First-principles data

* bilayer of boron phosphide on MoSSe (Se-Mo-S from the bottom) in AbA Cb stacking, stacking sequence read from the bottom up, capital letters denote anions, lattice-matched by strain: r2SCAN+rVV10 (remark: not checked against measurements) energy relative to AbA Ba stacking -25.58 meV per unit cell, interlayer spacing between the facing atomic planes 3.349 Å, electrostatic potential step (vacuum above minus below) -491.9 mV, interlayer shear mode of rigid layers 28.3 cm-1, interlayer breathing mode of rigid layers 56.0 cm-1, electron transfer from the lower layer to the upper -9.82 ×10¹² cm⁻²